Calculated properties

r²SCAN+rVV10 run on AlPS₄ (P-42c, #112) finished: formation energy relative to the convex hull = 0.0 meV/atom, E_coh = 3.95 eV atom⁻¹, density = 2.14 g/cm^3
r²SCAN run on MnPaPu₂O₈ (P-1, #2) finished: saturation magnetisation μ_0M_s = 0.92 T
r²SCAN run on MgHfNb₂N₄ (P2/m, #10) (remark: metallic, and in good metals electrons carry most of the heat) finished: K/G = 1.78, longitudinal acoustic velocity = 7.41 km s⁻¹, sound velocity vT (shear mode) = 4.20 km s⁻¹, mean sound speed = 4.67 km s⁻¹, characteristic Debye temperature Θ = 630 K, lower limit of lattice thermal conductivity = 1.8 W/mK
r²SCAN run on Nb₃Mn₇FeIn (P3m1, #156) finished: average volume per atom = 14.4 A^3/atom
HSE06 run on CsFe₂P₅O₁₆ (Pc, #7) finished: computed Eg (direct) = 4.15 eV
r²SCAN run on PtSn₄ (P4/nbm, #125) finished: ρλ product along the least favorable axis = 15.8 ×10⁻¹⁶ Ω m²
r²SCAN+rVV10 run on Fr₂Cu₂HfSe₄ (C222, #21) finished: n(Cu 3d) per atom summed over filled states = 9.8, centre of gravity of the occupied Cu 3d states with respect to the top of the valence band = -1.52 eV, n(Hf 5d) per atom summed over filled states = 3.0, n(Se 4p) per atom summed over filled states = 4.8, centre of gravity of the occupied Se 4p states with respect to the top of the valence band = -2.49 eV
r²SCAN + spin-orbit coupling run on K₂PtTe₃O₁₂ (R-3m, #166) finished: SOC-induced valence-band spin splitting = 0.00 meV, valence-band spin-splitting constant = 0.00 eV Å, spin-splitting energy ΔE (CB) = 0.00 meV, SOC-induced spin-splitting parameter α (conduction band) = 0.00 eV Å